| crystal | case | method | remark | closest bonding distance of adsorbate Mo to surface Ta [Å] | closest bonding distance of adsorbate Cl to surface Ta [Å] | maximum change in Mo–Cl bond length upon adsorption [Å] |
|---|---|---|---|---|---|---|
| MoCl5 adsorbed on bare Ta(110) | coverage 0.81 per nm², intact | r²SCAN+rVV10 | at best metastable, as a reacted form is lower in r2SCAN+rVV10 | 2.62 | 2.59 | 0.346 |